Calculated properties

[r2SCAN+rVV10] fluorinated α-Al2O3(0001), with 10.2 F per nm², reaction AlBr* + F* + HBr(g) → AlBr2* + HF(g) at a top Al atom (originally bonded to 3 F and 3 O), in a rebuilt form of the surface, 1.37 nm² cell (remark: not checked against measurements; the starting site has a lower form; the surface has many rebuilt forms, and lower ones may exist): reaction energy of the ligand's uptake = 0.35 eV